Crystal & Space group & Method & N(E) within ~0.2 eV of EF [states/eV per atom] \\
\hline
HfZrPd2Cu2Al2 & P-4m2 & HSE & 0.277 \\